Calculated properties

PBE gives orthorhombic Mg₃O₄Zn (Cmmm, #65) a lowest optical phonon at the zone centre (negative if imaginary) of 151.7 cm⁻¹ and a mean electronic relative permittivity of 3.606.
PBEsol gives wurtzite GaP (P63mc) (+1% uniaxial strain along [11-20]) a lowest optical phonon at the zone centre (negative if imaginary) of 73.23 cm⁻¹.
SevenNet-0 (machine-learned potential) gives cubic Cl₆Cs₂GaLi (Fm3̄m, #225) a lowest optical phonon at the zone centre (negative if imaginary) of 42.87 cm⁻¹.
PBEsol predicts that tetragonal AlInN₄Y₂ (P4̄m2, #115) has a lowest optical phonon at the zone centre (negative if imaginary) of 99.24 cm⁻¹.